DFT results

When in-plane Pd diffusion at the Rh(111)/TiN(111) coincidence interface (Ti-terminated TiN) (16:13 supercell match, relative rotation 13.9°, with the strain (-0.4% and -0.4%) applied to TiN) is calculated with r2SCAN (remark: this method missed its lab check; an idealized interface; metastable, as the host can rebuild around the defect), the energy of the Pd–vacancy pair on the Rh lattice sites above the Pd ground-state configuration there is 1.35 eV.